Calculated properties

Within B2GP-PLYP-D3(BJ)//ωB97X-D3(BJ), the gas-phase dissociative electron attachment e⁻ + AlF2Br → AlF2 + Br⁻ (remark: not checked against measurements) is found to have a thermochemical threshold energy at 0 K of 0.99 eV.